Formula & Symmetry & System & Method & Result \\
\hline
Ti2SnN & P63/mmc & - & PBEsol & density of states within about 0.2 eV of the Fermi energy 0.745 states/eV per atom \\
trigonal GaMnMoC & P$\bar{3}$m1 & - & PBEsol & density of states within about 0.2 eV of the Fermi energy 0.445 states/eV per atom; near-E$_F$ spin polarization -32.99 %; polycrystalline shear modulus in the Voigt-Reuss-Hill approximation 100.9 GPa; Young's modulus (Voigt–Reuss–Hill average) 256.9 GPa; elastic tensor component C$_{11}$ 300.4 GPa; elastic tensor component C$_{12}$ 78.64 GPa \\
IrPtGe2Si2 & R-3m & +2.4% biaxial strain in the (0001) plane & r²SCAN & density of states within about 0.2 eV of the Fermi energy 0.222 states/eV per atom; average in-plane stress (tensile positive) 4.473 GPa \\
rhombohedral Sc$_2$Hf$_5$N$_3$ & R$\bar{3}$m & at the lattice parameters of Hf$_5$Tl$_2$N$_3$ & PBEsol & density of states within about 0.2 eV of the Fermi energy 0.712 states/eV per atom \\
monoclinic Ni$_2$Pt$_5$Co$_2$Fe & P2/m & - & PBEsol & density of states within about 0.2 eV of the Fermi energy 1.075 states/eV per atom; near-E$_F$ spin polarization -54.81 %; polycrystalline shear modulus in the Voigt-Reuss-Hill approximation 113.7 GPa; Young's modulus (Voigt–Reuss–Hill average) 295.9 GPa; largest local spin magnetic moment μ$_{spin}$ 2.979 Bohr magnetons; Poisson's ratio (Voigt–Reuss–Hill average) 0.301 \\
AgTeS2 & Pmn21 & at 4 GPa & TASK & density of states within about 0.2 eV of the Fermi energy 0.200 states/eV per atom \\
trigonal Rh$_2$SrSe$_6$ & P$\bar{3}$1m & - & HSE06 & density of states within about 0.2 eV of the Fermi energy 0.304 states/eV per atom \\
monoclinic C2CoNi & Pm & - & MS-B86bl & density of states within about 0.2 eV of the Fermi energy 0.739 states/eV per atom; average Fermi velocity 2.523 10⁵ m/s \\
tetragonal Ga$_2$Co$_2$Yb & I4/mmm & (001)-plane biaxial strain: -1% & LDA & density of states within about 0.2 eV of the Fermi energy 0.591 states/eV per atom; ΔE vs. the undeformed cell 0.507 meV/atom; average in-plane stress (tensile positive) -0.398 GPa \\
tetragonal Fe$_3$MnHf$_4$ & P4/mmm & under an applied pressure of 2 GPa & r²SCAN & density of states within about 0.2 eV of the Fermi energy 0.399 states/eV per atom; near-E$_F$ spin polarization -48.01 %; largest local spin magnetic moment μ$_{spin}$ 0.736 Bohr magnetons \\
tetragonal Cu$_3$Hf$_4$ & I4/mmm & - & r²SCAN & density of states within about 0.2 eV of the Fermi energy 0.559 states/eV per atom \\
cubic CoMo$_4$Nb & F$\bar{4}$3m & at the lattice parameters of NbFe$_4$Co & PBEsol & density of states within about 0.2 eV of the Fermi energy 0.960 states/eV per atom; polycrystalline shear modulus in the Voigt-Reuss-Hill approximation 133.6 GPa; Young's modulus (Voigt–Reuss–Hill average) 374.6 GPa; elastic tensor component C$_{11}$ 748.5 GPa; elastic tensor component C$_{12}$ 581.5 GPa; elastic tensor component C$_{44}$ 183.0 GPa \\